First-principles data

Calculations on PbCu7 (I4/mmm) with hybrid DFT (HSE06) (remark: doubtful: it relaxed to a cell whose proportions differ from the given one's by over 8%) yield a bulk modulus K of 104 GPa.